Simulation summary

compound & system & method & phonon-limited basal-plane resistivity at 300 K [μΩ cm] & 300 K lattice-scattering resistivity along c [μΩ cm] & dimensionless electron–phonon coupling λel-ph & electronic mean free path ℓ at 300 K [nm] & measured \\
\hline
iridium & -1.5% uniaxial strain parallel to [111] & r2SCAN & 4.529 & 4.567 & 0.422 & 8.783 & Ir (Fm-3m): resistivity = 4.93 μΩ cm (273 K, ideal pure strain-free limit, residual resistivity subtracted); unstrained Ir (Fm-3m): resistivity = 5.3 μΩ cm (298 K, near room temperature), electron–phonon coupling constant = 0.34 (by McMillan's formula) \\